Calculated properties

Within DFT (PBEsol), Hf2ZrTiN4 (No. 65) is found to have a formation energy per atom of -1.95 eV per atom.